Calculated properties

r²SCAN + one-dimensional multiphonon theory with HSE06 coupling run on 4H-silicon carbide, (B_C–V_C) defect complex, C_k–C_k site pair, M(q = 0) = 1 μ_B, M(q = -1) = 0 μ_B (remark: such values missed their lab check badly, and real capture can be far faster) finished: σ_n (direct multiphonon, 300 K, q = 0) = 1.1e-16 cm²
HISS + one-dimensional multiphonon theory with HSE06 coupling run on monoclinic gallium(III) oxide, Nb_Ga, gallium site having 6 oxygen neighbours, mean distance 2.00 Å, excess of spin-up over spin-down worth 0 μB at charge +2 and 1 μB at charge +1 (remark: other routes probably dominate; such values missed their lab check badly, and real capture can be far faster) finished: σ_n (direct multiphonon, 300 K, q = +2) = 7.6e-16 cm²
DD-r²SCAN + one-dimensional multiphonon theory with HSE06 coupling run on sinoite (disilicon dinitride oxide), C_N, total magnetic moment 1 μB for q = 0 and 0 μB for q = -1 (remark: other routes probably dominate; such values missed their lab check badly, and real capture can be far faster) finished: direct NMP hole capture cross section, 300 K, charge state -1 = 9.4e-23 cm²
DD-r²SCAN + one-dimensional multiphonon theory with HSE06 coupling run on corundum (aluminum oxide), Feᵢ, total magnetic moment 1 μB for q = -1 and 2 μB for q = -2 (remark: one charge is never the lowest (negative U); the spin is unsure; a lower electronic state was found; the carrier changes its orbital on the way; one vibration describes it poorly; from an extrapolated curve; such values missed their lab check badly, and real capture can be far faster) finished: σ_n (direct multiphonon, 300 K, q = -1) = 4.6e-17 cm²